DFT results

| crystal | symmetry | system | method | remark | computed band gap Eg [eV] |
|---|---|---|---|---|---|
| Ba2GaNbO6 | Fm-3m | +3% biaxial strain in the (111) plane, other dimensions held | optB88-vdW | - | 2.82 |
| WGe2 | I4/mmm | (001) biaxial strain, ε = -2% | PBEsol | - | 0.00 |
| K2NiF4-type Rb2MgF4 | I4/mmm | - | HSEsol | - | 8.49 |
| MgRhPtAl | F-43m | - | HSEsol | - | 0.00 |
| YInSe2 | R-3m | - | r²SCAN50 | - | 3.08 |
| V2CPb | P63/mmc | - | mBEEF | - | 0.00 |
| Ga3Al2P2Sb3 | R3m | (0001) biaxial strain, ε = +0.5% | HSE06 | - | 0.85 |
| MgInZn2 | Cmmm | - | HSE06 | - | 0.00 |
| KLaSe2 | P-3m1 | - | LDA | - | 2.20 |
| Pt2Cu2AsPS4 | Cm | - | HISS | doubtful | 1.12 |
| SnGe | P-6m2 | uniaxial [0001] strain of +1.5%, laterally clamped | HISS | - | 0.00 |
| Ba2LaTaO6 | C2/m | - | WC | - | 3.53 |